Calculated properties

Q: What does PBE+D3(BJ) give for Cd2AsPTe6 (Cm) (-0.75% uniaxial strain along [010])?
A: The V/N is 30.4 Å3/atom.